CoPd8 (I4/mmm)
functional: PET-OMat-S (machine-learned potential)
shear modulus (Hill average): 51.05 GPa
Young's modulus (Hill average): 138.2 GPa
elastic constant C11: 246.9 GPa
elastic constant C12: 87.67 GPa
elastic constant C13: 139.4 GPa
elastic constant C33: 193.8 GPa

MoNi<sub>3</sub>Ru<sub>4</sub> (Pmm2)
functional: PET-OMat-S (machine-learned potential)
shear modulus (Hill average): 97.58 GPa
Young's modulus (Hill average): 258.9 GPa
Poisson's ratio (Hill average): 0.327
longitudinal speed of sound in a polycrystal: 5.922 km/s
transverse speed of sound in a polycrystal: 3.005 km/s
elastic Debye temperature: 426.6 K

TiAu2Cu (P4/mmm)
functional: PET-OMat-S (machine-learned potential)
shear modulus (Hill average): 31.12 GPa
Young's modulus (Hill average): 86.86 GPa
elastic constant C11: 155.3 GPa
elastic constant C12: 124.9 GPa
elastic constant C13: 135.9 GPa
elastic constant C33: 145.4 GPa

Cl<sub>6</sub>InTiTl<sub>2</sub> (R-3)
functional: MACE-MPA-0 (machine-learned potential)
shear modulus (Hill average): 4.67 GPa
Young's modulus (Hill average): 12.82 GPa
elastic constant C11: 24.94 GPa
elastic constant C12: 15.05 GPa
elastic constant C13: 12.74 GPa
elastic constant C33: 21.23 GPa